BaSi6N8 [Imm2] (+1.8% shear strain between [001] and [010]) was studied in MACE-MPA-0 (machine-learned potential), where its energy difference ΔE with respect to the unstrained lattice equals 0.920 meV/atom and its shear stress τ equals 1.333 GPa.

CoPtGeSi [P21, #4] was studied in PBEsol, where its formation energy equals -0.37 eV/atom.

ScY2AlO6 [P-6m2, #187] was studied in PBE, where its calculated lowest direct band-gap energy E_dir equals 3.136 eV.

CoAgAl [P3m1, #156] (+1.6% biaxial strain in the (0001) plane) was studied in PBE, where its cell length a equals 2.850 Å, its lattice parameter c equals 6.314 Å, its volumetric mass density equals 7.245 g/cm3, its mean NN distance equals 2.543 Å, its smallest first-neighbour distance of silver equals 2.768 Å and its maximum first-shell bond length around silver equals 2.850 Å.

Within r²SCAN, Si8C5Ge3 [Pm, #6] is found to have a smallest first-neighbour distance of silicon of 1.851 Å and a maximum first-shell bond length around silicon of 1.960 Å.

rhombohedral Al4C3 [R-3m] (+1.2% uniaxial strain along [1-100]) was studied in mBJ, where its calculated lowest direct band-gap energy E_dir equals 2.657 eV.

Within PBE, a 2D slab of TiSnS4 (remark: doubtful: the gap is so narrow that the bands may be crossed or inverted) is found to have a calculated lowest direct band-gap energy E_dir of 0.714 eV.

ordered Cd0.5Hg0.5Te [R3m, #160] (-0.5% uniaxial strain along [1-100]) was studied in PBEsol, where its V/N equals 34.4 A^3/atom.

PtNi3Ge2Si2 [Pm] (+1.2% biaxial strain in the (100) plane) was studied in AM05, where its V/N equals 13.4 A^3/atom.

Li2TaNbO6 [R3, #146] (+2.4% uniaxial strain along [11-20]) was studied in PBEsol, where its V/N equals 10.7 A^3/atom.

Within PBE, Cu2GaAlO4 [P-3m1, #164] (+1% uniaxial strain along [11-20]) is found to have an electron effective mass m* of 0.55 m0.

cubic BaTiO3 [Pm-3m] (+1% uniaxial strain along [001]) was studied in HSE06, where its calculated lowest direct band-gap energy E_dir equals 3.266 eV. Experimentally, unstrained BaTiO3 (Pm-3m) has a band gap of 3.41 eV (thermal gap from high-temperature equilibrium conductivity (above 600 C), conductivity minimum vs PO2).

Within PET-OMAD-S (machine-learned potential), In5As2Sb3 [R3m] is found to have a second-order elastic constant C44 of 18.90 GPa.

Within rVV10, zinc silicon nitride [P3m1, #156] (+1% biaxial strain in the (11-20) plane) is found to have a calculated lowest direct band-gap energy E_dir of 0.533 eV.

Within PBEsol, NbTi3Ge4 [Pmmm, #47] is found to have a volumetric mass density of 6.932 g/cm3, a mean NN distance of 2.605 Å, a cell length a of 3.645 Å, a unit cell dimension b of 4.622 Å, a lattice parameter c of 7.493 Å and an average of the 12 shortest interatomic distances from the Ge site of 2.844 Å.

Within PBEsol, LiAsWO6 [Imma, #74] is found to have an electron effective mass m* of 1.08 m0.